Calculated properties

| formula | space group | system | functional | remark | result | observed |
|---|---|---|---|---|---|---|
| tetragonal Ca2AgCuS2F2 | P-4m2 | lattice fixed to that of Sr2AgCuS2F2 | B1WC | - | optical absorption threshold at 10 per micron 4.036 eV; optical reflectivity at a wavelength of 589 nm 17.50 %; optical constant n at 589 nm 2.435; optical extinction coefficient at a wavelength of 589 nm 0.082; optical constant n at 193 nm 1.892; optical extinction coefficient at a wavelength of 193 nm 1.445 | - |
| zincblende MgSe | - | -3% biaxial strain parallel to (001) | DSH | - | optical absorption threshold at 10 per micron 5.454 eV; optical reflectivity at a wavelength of 589 nm 11.86 %; optical constant n at 589 nm 2.050; optical extinction coefficient at a wavelength of 589 nm 0.000; optical constant n at 193 nm 3.232; optical extinction coefficient at a wavelength of 193 nm 0.743 | unstrained MgSe (rock salt, Fm-3m): refractive index = 2.44 (at 589 nm) |
| cubic GeHfO3 | Pm-3m | - | rev-vdW-DF2+U | - | optical absorption threshold at 10 per micron 2.538 eV; optical reflectivity at a wavelength of 589 nm 30.20 %; optical constant n at 589 nm 3.416; optical extinction coefficient at a wavelength of 589 nm 0.273; optical constant n at 193 nm 1.405; optical extinction coefficient at a wavelength of 193 nm 1.510 | - |
| monoclinic Mg2SnO4 (magnesium tin oxide) | C2/m | - | PBEsol | - | optical absorption threshold at 10 per micron 3.904 eV; optical reflectivity at a wavelength of 589 nm 11.53 %; optical constant n at 589 nm 2.028; optical extinction coefficient at a wavelength of 589 nm 0.000; optical constant n at 193 nm 2.118; optical extinction coefficient at a wavelength of 193 nm 0.527 | - |
| monoclinic Mg3Nb2O8 (magnesium niobium oxide) | C2/m | -3% strain along the [100] axis, no transverse cell relaxation | PBEsol | - | optical absorption threshold at 10 per micron 4.845 eV; optical reflectivity at a wavelength of 589 nm 13.20 %; optical constant n at 589 nm 2.141; optical extinction coefficient at a wavelength of 589 nm 0.000; optical constant n at 193 nm 2.254; optical extinction coefficient at a wavelength of 193 nm 1.053 | - |
| Ag2CdSnTe4 | I-42m | +2% uniaxial strain along [001], other dimensions held | M11 | - | optical absorption threshold at 10 per micron 4.554 eV; optical reflectivity at a wavelength of 589 nm 16.44 %; optical constant n at 589 nm 2.364; optical extinction coefficient at a wavelength of 589 nm 0.000; optical constant n at 193 nm 2.530; optical extinction coefficient at a wavelength of 193 nm 0.863 | - |
| tetragonal Ga5H9 (gallium hydride) | I4mm | at 0.5 GPa | TASK | - | optical absorption threshold at 10 per micron 3.666 eV; optical reflectivity at a wavelength of 589 nm 11.16 %; optical constant n at 589 nm 2.003; optical extinction coefficient at a wavelength of 589 nm 0.000; optical constant n at 193 nm 1.740; optical extinction coefficient at a wavelength of 193 nm 0.972 | - |
| trigonal RbAlSe2O8 | P-3m1 | at 8 GPa | PBEsol | - | optical absorption threshold at 10 per micron 4.617 eV; optical reflectivity at a wavelength of 589 nm 8.978 %; optical constant n at 589 nm 1.856; optical extinction coefficient at a wavelength of 589 nm 0.000; optical constant n at 193 nm 1.860; optical extinction coefficient at a wavelength of 193 nm 0.425 | - |
| monoclinic AuCl3 (gold chloride) | P21/c | biaxially strained by +2.25% in the (001) plane, cell otherwise fixed | HSE06+D3(BJ) | - | optical absorption threshold at 10 per micron 2.849 eV; optical reflectivity at a wavelength of 589 nm 15.61 %; optical constant n at 589 nm 2.307; optical extinction coefficient at a wavelength of 589 nm 0.000; optical constant n at 193 nm 0.904; optical extinction coefficient at a wavelength of 193 nm 0.155 | - |
| orthorhombic InS (indium sulfide) | Pnnm | [010]–[100] shear strain: +2.25% | TASK | - | optical absorption threshold at 10 per micron 2.843 eV; optical reflectivity at a wavelength of 589 nm 22.73 %; optical constant n at 589 nm 2.823; optical extinction coefficient at a wavelength of 589 nm 0.000; optical constant n at 193 nm 2.085; optical extinction coefficient at a wavelength of 193 nm 1.776 | - |
| Pb2CdSn3S6 | C2/m | - | HSE06 | - | optical absorption threshold at 10 per micron 1.602 eV; optical reflectivity at a wavelength of 589 nm 50.46 %; optical constant n at 589 nm 5.325; optical extinction coefficient at a wavelength of 589 nm 1.729; optical constant n at 193 nm 1.010; optical extinction coefficient at a wavelength of 193 nm 1.929 | - |
| MgHg2S3 | Cm | Imm2 order | TASK | - | optical absorption threshold at 10 per micron 2.855 eV; optical reflectivity at a wavelength of 589 nm 19.20 %; optical constant n at 589 nm 2.529; optical extinction coefficient at a wavelength of 589 nm 0.257; optical constant n at 193 nm 1.831; optical extinction coefficient at a wavelength of 193 nm 0.303 | - |
| monoclinic TeSe3O8 | Pm | - | r2SCAN+rVV10 | - | optical absorption threshold at 10 per micron 4.322 eV; optical reflectivity at a wavelength of 589 nm 14.29 %; optical constant n at 589 nm 2.216; optical extinction coefficient at a wavelength of 589 nm 0.000; optical constant n at 193 nm 2.201; optical extinction coefficient at a wavelength of 193 nm 1.496 | - |
| triclinic Ag2InAlSSe3 | P1 | - | PBE0 | - | optical absorption threshold at 10 per micron 3.535 eV; optical reflectivity at a wavelength of 589 nm 19.06 %; optical constant n at 589 nm 2.550; optical extinction coefficient at a wavelength of 589 nm 0.000; optical constant n at 193 nm 2.505; optical extinction coefficient at a wavelength of 193 nm 1.473 | - |
| orthorhombic Al2PN | Amm2 | - | r2SCAN+rVV10 | - | optical absorption threshold at 10 per micron 2.710 eV; optical reflectivity at a wavelength of 589 nm 25.40 %; optical constant n at 589 nm 2.992; optical extinction coefficient at a wavelength of 589 nm 0.327; optical constant n at 193 nm 2.290; optical extinction coefficient at a wavelength of 193 nm 2.529 | - |
| NaCdF3 | R3c | +2% uniaxial strain along [11-20] | PBEsol | - | optical absorption threshold at 10 per micron 4.810 eV; optical reflectivity at a wavelength of 589 nm 4.421 %; optical constant n at 589 nm 1.532; optical extinction coefficient at a wavelength of 589 nm 0.000; optical constant n at 193 nm 1.605; optical extinction coefficient at a wavelength of 193 nm 0.488 | - |
| tetragonal Ba2SH2 | I4/mmm | - | LAK | - | optical absorption threshold at 10 per micron 3.751 eV; optical reflectivity at a wavelength of 589 nm 13.98 %; optical constant n at 589 nm 2.195; optical extinction coefficient at a wavelength of 589 nm 0.000; optical constant n at 193 nm 1.849; optical extinction coefficient at a wavelength of 193 nm 1.610 | - |
| monoclinic Sn3PbO8 (tin lead oxide) | Pm | biaxially strained by +2% in the (001) plane, cell otherwise fixed | SCAN+rVV10 | - | optical absorption threshold at 10 per micron 2.357 eV; optical reflectivity at a wavelength of 589 nm 18.71 %; optical constant n at 589 nm 2.459; optical extinction coefficient at a wavelength of 589 nm 0.367; optical constant n at 193 nm 1.910; optical extinction coefficient at a wavelength of 193 nm 0.643 | - |
| trigonal Cd2ZnSe2Te | P3m1 | - | r2SCAN | - | optical absorption threshold at 10 per micron 2.662 eV; optical reflectivity at a wavelength of 589 nm 23.57 %; optical constant n at 589 nm 2.867; optical extinction coefficient at a wavelength of 589 nm 0.227; optical constant n at 193 nm 1.725; optical extinction coefficient at a wavelength of 193 nm 1.631 | - |
| tetragonal BaCaMo2O8 (barium calcium molybdenum oxide) | I-4 | - | HSE06 | - | optical absorption threshold at 10 per micron 5.476 eV; optical reflectivity at a wavelength of 589 nm 11.58 %; optical constant n at 589 nm 2.032; optical extinction coefficient at a wavelength of 589 nm 0.000; optical constant n at 193 nm 2.073; optical extinction coefficient at a wavelength of 193 nm 1.339 | - |
| 2H-WSe2 | P63/mmc | - | r2SCAN+rVV10 | - | optical absorption threshold at 10 per micron 1.827 eV; optical reflectivity at a wavelength of 589 nm 38.44 %; optical constant n at 589 nm 4.207; optical extinction coefficient at a wavelength of 589 nm 0.475; optical constant n at 193 nm 1.811; optical extinction coefficient at a wavelength of 193 nm 2.391 | refractive index = 4.5 (at 589 nm, only one index listed) |
| Ag2CaSiS4 | Pmn21 | - | TASK | - | optical absorption threshold at 10 per micron 4.302 eV; optical reflectivity at a wavelength of 589 nm 14.36 %; optical constant n at 589 nm 2.220; optical extinction coefficient at a wavelength of 589 nm 0.000; optical constant n at 193 nm 2.169; optical extinction coefficient at a wavelength of 193 nm 1.156 | - |
| Mg2Hg2Zn3CdS8 | Pm | - | HSE06 | - | optical absorption threshold at 10 per micron 3.592 eV; optical reflectivity at a wavelength of 589 nm 19.38 %; optical constant n at 589 nm 2.570; optical extinction coefficient at a wavelength of 589 nm 0.080; optical constant n at 193 nm 2.654; optical extinction coefficient at a wavelength of 193 nm 1.038 | - |
| tetragonal Tl2SnH5F | I4mm | - | SOGGA11-X | - | optical absorption threshold at 10 per micron 5.269 eV; optical reflectivity at a wavelength of 589 nm 11.58 %; optical constant n at 589 nm 2.032; optical extinction coefficient at a wavelength of 589 nm 0.000; optical constant n at 193 nm 2.631; optical extinction coefficient at a wavelength of 193 nm 0.802 | - |
| monoclinic As2SSe2 | C2/m | at 0.5 GPa | HSE06+D3(BJ) | doubtful | optical absorption threshold at 10 per micron 1.536 eV | - |
| tetragonal ordered ZnSe0.2Te0.8 | I-4 | lattice fixed to that of Zn5STe4 | PBEsol | - | optical absorption threshold at 10 per micron 2.519 eV; optical reflectivity at a wavelength of 589 nm 30.93 %; optical constant n at 589 nm 3.492; optical extinction coefficient at a wavelength of 589 nm 0.205; optical constant n at 193 nm 1.384; optical extinction coefficient at a wavelength of 193 nm 2.570 | - |
| chalcopyrite CuBSe2 | I-42d | -0.5% biaxial strain parallel to (100) | PBEsol | - | optical absorption threshold at 10 per micron 2.455 eV; optical reflectivity at a wavelength of 589 nm 34.78 %; optical constant n at 589 nm 3.875; optical extinction coefficient at a wavelength of 589 nm 0.056; optical constant n at 193 nm 2.608; optical extinction coefficient at a wavelength of 193 nm 2.096 | - |
| tetragonal Y2ScAlN4 (yttrium scandium aluminum nitride) | I-4m2 | - | AM05 | - | optical absorption threshold at 10 per micron 1.419 eV; optical reflectivity at a wavelength of 589 nm 29.29 %; optical constant n at 589 nm 3.154; optical extinction coefficient at a wavelength of 589 nm 0.766; optical constant n at 193 nm 2.469; optical extinction coefficient at a wavelength of 193 nm 1.440 | - |
| O3-NaScO2 | R-3m | +2.25% shear strain between [0001] and [1-100] | HSE06 | - | optical absorption threshold at 10 per micron 6.578 eV; optical reflectivity at a wavelength of 589 nm 8.353 %; optical constant n at 589 nm 1.813; optical extinction coefficient at a wavelength of 589 nm 0.000; optical constant n at 193 nm 2.493; optical extinction coefficient at a wavelength of 193 nm 0.016 | - |
| hexagonal LiO | P63/mmc | +1.5% uniaxial strain along [1-100] | TASK | - | optical absorption threshold at 10 per micron 5.792 eV; optical reflectivity at a wavelength of 589 nm 5.304 %; optical constant n at 589 nm 1.598; optical extinction coefficient at a wavelength of 589 nm 0.000; optical constant n at 193 nm 1.796; optical extinction coefficient at a wavelength of 193 nm 0.638 | - |
| orthorhombic AgHgS (silver mercury sulfide) | Ima2 | - | TPSS | - | optical absorption threshold at 10 per micron 1.686 eV; optical reflectivity at a wavelength of 589 nm 40.02 %; optical constant n at 589 nm 3.925; optical extinction coefficient at a wavelength of 589 nm 1.384; optical constant n at 193 nm 1.380; optical extinction coefficient at a wavelength of 193 nm 1.716 | - |
| cubic BN | - | [110]–[001] shear strain: +3.6% | HSE06 | - | optical absorption threshold at 10 per micron 10.36 eV; optical reflectivity at a wavelength of 589 nm 11.55 %; optical constant n at 589 nm 2.030; optical extinction coefficient at a wavelength of 589 nm 0.000; optical constant n at 193 nm 2.195; optical extinction coefficient at a wavelength of 193 nm 0.000 | unstrained BN (cubic (zincblende), F-43m): refractive index = 2.117 (at 589 nm, 300 K) |